AsGa, Cr replacing Ga, charge 0, spin 3/2, about C3v symmetry, nucleus: As with 4 Ga at 2.45 Å, 6.25 Å from the atom with the most spin, mean of 3 alike
functional: HSE06
remark: rough, as it's sensitive to the k-mesh
quadrupole coupling eQVzz/h of ⁷⁵As: 4.17 MHz
field-gradient asymmetry η: 0.11